Simulation summary

PBEsol run on KAg₃ZrSeS₃ (R3m) finished: directionally averaged hole effective mass (harmonic mean) = 0.949 m0, Hill shear modulus = 12.16 GPa, Hill Young's modulus E_H = 32.25 GPa, maximum zone-centre phonon frequency ω_max of the modelled cell = 388.5 cm^-1, Poisson's ratio (Voigt–Reuss–Hill average) = 0.325, v_L (polycrystal) = 3.239 km/s
HSE06 run on GaAlTe₃ (Cc) finished: average electron effective mass = 0.23 m0
PET-OMat-S (machine-learned potential) run on Ta₄Mo (R3̄m) finished: volume per atom = 17.7 A^3/atom
HSE06 run on CrTi₂NbN₄ (R3m) finished: largest single-site spin moment (m_max) = 2.533 μB
PBEsol run on Ti₆Ga₂As (P6̄2m), Li_Ga, doped with 25% lithium finished: density of electronic states g(E) within roughly 0.4 eV on either side of the Fermi level = 1.042 states/eV per atom
mBJ run on monoclinic magnesium tungstate, Nb_W, 1 out of 4 finished: total magnetic moment per cell = 1 μB, largest single-site spin moment (m_max) = 0.492 μB
r2SCAN+D3(BJ) run on Zr₂TiSe₆ (P3̄1m), freestanding sheet, 2-layer slab finished: cleaving energy = 0.39 J m-2
PBEsol+DMFT run on (112̄0)-oriented MoRhCo₂ surface (P3m1), thickness t = 4.0 Å finished: highest long-lived on-site d-electron moment in the paramagnetic (PM) phase = 1.643 μB, maximum equal-time d-shell moment = 1.896 μB, mass enhancement m*/m = 4.075
HSE06 run on ordered ZrTe₀.₂₅Se₀.₇₅ (Pmm2) finished: density of electronic states g(E) within roughly 0.4 eV on either side of the Fermi level = 0.320 states/eV per atom, Hill shear modulus = 75.89 GPa, Hill Young's modulus E_H = 188.2 GPa, maximum zone-centre phonon frequency ω_max of the modelled cell = 240.8 cm^-1, Poisson's ratio (Voigt–Reuss–Hill average) = 0.240, v_L (polycrystal) = 5.497 km/s
PBEsol run on HfPd₅Al (P4/mmm) finished: density of electronic states g(E) within roughly 0.4 eV on either side of the Fermi level = 0.218 states/eV per atom, Hill shear modulus = 74.00 GPa, Hill Young's modulus E_H = 194.5 GPa, C11 = 252.4 GPa, C12 = 137.5 GPa, C13 = 136.9 GPa
WC run on TiCuSb (I4/mmm), (001) surface, 13.4 Å film finished: theoretical bandgap = 0.00 eV
HSE06 run on (101̄0)-oriented ScHfP₂ surface (R3̄m), thickness t = 6.4 Å (remark: doubtful: it includes the strain energy of another functional's geometry) finished: surface energy σ = 2.16 J m-2